First-principles data

Within r2SCAN+rVV10, Cu_Al in Co2AlSi2 (#164) (on 1 of 6 sublattice sites) is found to have a substitution energy of 1.3 eV.
Within r2SCAN, I_Se (next to 4 Cu) in ordered Cu2Te0.5Se2.5 (#59) (on 1 of 20 sublattice sites) is found to have a substitution energy of 0.2 eV.
P_C (site 3 of 7) in Hf2Ta3V2C7 (#160) (P doping level: 4.76%) was studied in HSE06, where its density of states within about 0.4 eV of the Fermi level equals 0.238 states/eV per atom.
Within EAM (force field), W2Mo5 (I4/mmm) is found to have a lowest optical phonon at the zone centre (negative if imaginary) of 86.24 cm⁻¹.
a Sn2NiF6(10-10) slab (#147) (20.3 Å slab) was studied in r2SCAN, where its largest spin moment on one atom equals 1.751 μB.
Within MACE-MPA-0+D3(BJ) (machine-learned potential), BiSb3Ge2O10 (#1) is found to have an energy of formation of -1.6 eV/atom.
wolframite-type InTaO4 was studied in r2SCAN+D3(BJ), where its calculated widest gap near the Fermi level equals 4.274 eV and its calculated gap between filled and empty levels equals 4.274 eV.
Within PBEsol, Ir3Co (#44) is found to have a density of states within about 0.2 eV of the Fermi level of 1.130 states/eV per atom, a mean Fermi velocity of 3.517 10⁵ m/s, a spin polarisation near the Fermi level of 5.75 % and a largest spin moment on one atom of 1.772 μB.
Within PET-OMAD-S (machine-learned potential), CaMg6Zn6 (#191) is found to have an energy of formation of -0.1 eV/atom.
Within r2SCAN, Zn substituting for Ga in Sc2Ir3Ga (P-3m1) (1 in 6) is found to have a lattice constant a of 4.446 Å, a lattice constant c of 10.88 Å, a mean distance from the doped site to its 8 nearest neighbours of 2.731 Å and a change in volume per atom of 0.055 %.
Ta_Mo (site 2 of 2) in MoN (#194) (on 1 of 16 sublattice sites) was studied in r2SCAN+SOC (remark: doubtful: it includes the strain energy of another functional's geometry), where its substitution energy equals -1.9 eV.
In2GaPSb2 (#119) was studied in PBEsol, where its energy of formation equals -0.1 eV/atom.
Pb6STe4Se (#8) was studied in GFN1-xTB (tight binding), where its highest zone-centre vibration of the computed cell equals 243.2 cm⁻¹ and its energy of mixing from Pb6STe5 and Pb6SSe5 in the C2/m structure equals -1.000 meV/atom.
Sn_In in Ti2InN MAX phase (on 1 of 8 sublattice sites) was studied in r2SCAN, where its density of states within about 0.4 eV of the Fermi level equals 0.516 states/eV per atom.
Within r2SCAN, Al_W in β-WP2 (Al doping level: 12.5%) is found to have a lattice constant a of 3.222 Å, a lattice constant b of 11.20 Å, a lattice constant c of 4.982 Å, a mean distance from the doped site to its 7 nearest neighbours of 2.567 Å and a change in volume per atom of 1.304 %.
a NbMoGe4(110) slab (#12) (9.3 Å slab) was studied in HSE03, where its work function equals 4.8 eV.
Within PBEsol, ordered Cs1.5Rb1.5Bi (#156) is found to have a calculated band gap of 0.0 eV.
Within PBEsol, CuCN2 (#63) (remark: doubtful: two programs disagree under PBEsol) is found to have an energy of formation of 0.3 eV/atom.
In_Ir⁰ in SrIr2In9 (#191) (supercell size: 36 atoms, reference: pure elements) was studied in PBEsol, where its defect formation energy equals 2.0 eV.
Ta_Cr in CrF5 (#57) (on 1 of 4 sublattice sites) was studied in HSE06, where its calculated gap between filled and empty levels equals 2.851 eV, its net spin moment of the cell equals 3 μB and its largest spin moment on one atom equals 1.022 μB.
Zr6C2N (#136) was studied in HSE06, where its calculated band gap equals 0.0 eV.
Within PBEsol+DMFT, TiV2Mn (#71) is found to have a largest lasting moment of a d shell in the paramagnet of 0.223 μB, a largest instantaneous moment of a d shell of 1.893 μB and a mass enhancement of the quasiparticles of 1.278.
Au2SiSb5Se6 (#1) (dopants close together) was studied in BEEF-vdW, where its density of states within about 0.4 eV of the Fermi level equals 0.350 states/eV per atom.
Mg2PbSnSe4 (Pmm2) was studied in PBEsol0, where its calculated widest gap near the Fermi level equals 1.737 eV and its calculated gap between filled and empty levels equals 1.737 eV.
Within WC, the (010) surface of Au2Ag6Sb (Immm) (13.0 Å film) (remark: doubtful: it includes the strain energy of another functional's geometry) is found to have a surface energy of 1.2 J/m2.
Within SevenNet-0 (machine-learned potential), Sn_Zr (8-fold site) in Zr5Ge3 (#193) (on 1 of 20 sublattice sites) is found to have a substitution energy of 1.3 eV.
Within PBEsol, an anticotunnite Li2O(001) slab (5.8 Å slab) is found to have an ionization energy of 3.6 eV.
Within r2SCAN+D3(BJ)-ATM, BaCuGa2 (#63) is found to have an energy of formation of -0.4 eV/atom.
Within LDA, InPd4BiSb2 (#44) is found to have a density of states within about 0.4 eV of the Fermi level of 0.478 states/eV per atom.
Within GAM, V_Ni⁰ (next to 4 Fe and 8 Pd) in MnFe2Pd4Ni5 (#99) (48 atoms/cell) is found to have a density of states within about 0.4 eV of the Fermi level of 0.762 states/eV per atom, a spin polarisation near the Fermi level of -56.47 %, a net spin moment of the cell of 57.58 μB and a largest spin moment on one atom of 3.786 μB.
Within HSE06, H_i⁰ in SrLa2Ag2Al7 (#12) (supercell size: 36 atoms, reference: pure elements) (remark: doubtful: it includes the strain energy of another functional's geometry) is found to have a defect formation energy of 0.1 eV.
The (110) surface of Ti4Ag3 (I4/mmm) (10.2 Å film) was studied in r2SCAN+rVV10, where its calculated band gap equals 0.0 eV.